{"compound": "Cd2SiO4", "space_group": "I-4", "method": "HSE06", "energy of formation [eV per atom]": -1.8}
{"compound": "CaSiBr", "space_group": "P-3m1, trigonal", "method": "LDA", "volume [Å³ per atom]": 24}